DFT results

Cu3GeO4, (010) film, about 11 Å thick (on the ordered crystal's own axes), with S for the outermost O by PBEsol -> D(E) averaged from about 0.2 eV below to about 0.2 eV above E_F 0.490 states/eV per atom, degree of spin polarisation around E_F -33.51 %, maximum site-projected spin moment 0.259 Bohr magnetons
InNa₃O₈P₂ [#12], neutral He interstitial, 42 atoms per supercell by HSE06 -> calculated largest energy gap near the Fermi level 5.531 eV, calculated energy of the lowest unoccupied state relative to the highest occupied state 5.531 eV
Ca₃CuN₂O [#123] by BEEF-vdW -> D(E) averaged from about 0.2 eV below to about 0.2 eV above E_F 0.542 states/eV per atom
S₂Zr [#166], isolated sheet, N = 3 layers by vdW-DF3-opt1 -> cleavage energy E_cl 0.29 J/m²
AlCo₂Ga₃ [#224] by HSE06 -> D(E) averaged from about 0.4 eV below to about 0.4 eV above E_F 0.434 states/eV per atom
Cu₆NbTe₈W [#115], neutral Cu on the Te site (next to 3 Cu and 1 W), 32 atoms per supercell by PBEsol -> D(E) averaged from about 0.4 eV below to about 0.4 eV above E_F 0.275 states/eV per atom
Al₅Cu₄Ni (101) surface [#123], 11.6 Å thick film by HSE06 (remark: doubtful: it includes the strain energy of another functional's geometry) -> surface energy σ 1.37 J/m²
Fe6Ga4Si5Ge3 [Amm2] by HSE06 (remark: doubtful: it includes the strain energy of another functional's geometry) -> E_form 0.22 eV/atom